Calculated properties

LDA run on PbSrPBr (R3m) finished: V/N = 28.9 Å³ per atom
r2SCAN50 run on HfSiC2 (Pmc21) finished: V/N = 12.4 Å³ per atom
HSE06+D3 run on C7Cl5N (Pc) finished: V/N = 19.7 Å³ per atom
PET-OMat-S (machine-learned potential) run on Ir2PtCoSi5 (P3m1) finished: V/N = 15.1 Å³ per atom
MACE-MPA-0 (machine-learned potential) run on Sc3Mn2IrSnGe2 (Amm2), +1.5% uniaxial strain along [010] finished: V/N = 17.8 Å³ per atom
r2SCAN+rVV10 run on Ni4BaO7 (P63/m) finished: V/N = 12.0 Å³ per atom
BLYP run on AlW2ZrC4 (C2/m) finished: V/N = 11.3 Å³ per atom
PBEsol run on Al2Ni9Si (P4/mmm), P = 1.5 GPa finished: V/N = 10.6 Å³ per atom
HISS run on Pt4RuTa (F-43m) finished: V/N = 15.9 Å³ per atom
r2SCAN+D3(BJ) run on C2H2N2S (Pnma), at 4 GPa finished: V/N = 11.2 Å³ per atom
BEEF-vdW run on Ga3InN2As2 (R3m), P = 12 GPa finished: V/N = 15.8 Å³ per atom
r2SCAN run on MgHg7O8 (Cm) finished: V/N = 16.3 Å³ per atom
rSCAN run on magnesium sesquicarbide (Pnnm) finished: V/N = 12.4 Å³ per atom
PBEsol run on Sn2CoCu4Ag (Pmm2), -2% isotropic strain within the (010) plane finished: V/N = 14.1 Å³ per atom
rev-vdW-DF2 run on GaAs5 (Cc), P = 6 GPa finished: V/N = 19.2 Å³ per atom
r2SCAN run on SnCa2Ba (Cmcm) finished: V/N = 40.0 Å³ per atom